Simulation summary

- a-InGaZnO4 (low density, 4.75 g/cc), Zn atom (bonded to 4 O; 2.82 Å from the defect) at an O vacancy holding one H (charge +1; as H on metal; the missing O was bonded to 1 Ga and 2 Zn; nearest metals Ga at 1.8 Å, Zn at 2.1 Å, Zn at 2.8 Å, In at 3.1 Å and Ga at 3.7 Å): LAK on r²SCAN geometries (remark: such values missed their lab check; a learned potential made the glass) nuclear quadrupole coupling constant C_Q of ⁶⁷Zn 26.1 MHz
- amorphous In-Ga-Zn oxide (In:Ga:Zn = 1:3:6), Zn atom (bonded to 4 O; to 5 O without the defect; 2.47 Å from the defect) at an O vacancy holding one H (charge +1; as H on metal; the missing O was bonded to 2 Ga and 2 Zn; nearest metals Ga at 1.9 Å, Zn at 2.1 Å, Zn at 2.5 Å, Ga at 3.0 Å and Zn at 3.1 Å): DFT (r2SCAN) (remark: such values missed their lab check; a learned potential made the glass) nuclear quadrupole coupling constant C_Q of ⁶⁷Zn 41.4 MHz, electric field gradient asymmetry parameter 0.16